{"formula": "TaWGe2Si2", "sg": "Cmmm, No. 65", "xc": "HSE06 hybrid DFT", "remark": "doubtful: it includes the strain energy of another functional's geometry", "heat of formation [eV atom⁻¹]": -0.22}
{"formula": "Ca3Mg", "sg": "P-6m2, No. 187", "xc": "DFT-LDA", "heat of formation [eV atom⁻¹]": 0.03}
{"formula": "HgGaAlTeSe3", "sg": "P1, No. 1", "xc": "PET-OMAD-S+D3(BJ) (machine-learned potential)", "heat of formation [eV atom⁻¹]": -0.45}
{"formula": "CdLaY", "sg": "Cmcm, No. 63", "xc": "r2SCAN-L", "remark": "doubtful: it includes the strain energy of another functional's geometry", "heat of formation [eV atom⁻¹]": -0.22}
{"formula": "ZrWS4", "sg": "P2/m", "xc": "HSE06+D3(BJ)", "heat of formation [eV atom⁻¹]": -1.15}
{"formula": "Ca2MnO3", "sg": "P-3m1", "xc": "HSE06 hybrid DFT", "heat of formation [eV atom⁻¹]": -2.60}
{"formula": "Al2In2P2AsSb", "sg": "P1, No. 1", "xc": "PBEsol+D3", "remark": "doubtful: it includes the strain energy of another functional's geometry", "heat of formation [eV atom⁻¹]": -0.27}
{"formula": "Sn2Pb2S2TeSe", "sg": "Pm", "xc": "rVV10", "heat of formation [eV atom⁻¹]": -0.49}
{"formula": "Ni3Sn", "sg": "P63/mmc", "xc": "DFT-LDA", "heat of formation [eV atom⁻¹]": -0.14, "measured": "formation enthalpy -93.8 kJ/mol (LT, 298 K)"}
{"formula": "V3MoSe2Te6", "sg": "P3m1", "xc": "DFT-LDA", "remark": "doubtful: it includes the strain energy of another functional's geometry", "heat of formation [eV atom⁻¹]": -0.37}
{"formula": "ZrRhPtAu", "sg": "Pmmm, No. 47", "xc": "RPA@r2SCAN", "heat of formation [eV atom⁻¹]": -0.81}
{"formula": "Ca2PtIn", "sg": "P4/mmm, No. 123", "xc": "HSE06 hybrid DFT", "remark": "doubtful: it relaxed to a cell whose proportions differ from the given one's by over 8%", "heat of formation [eV atom⁻¹]": -0.68}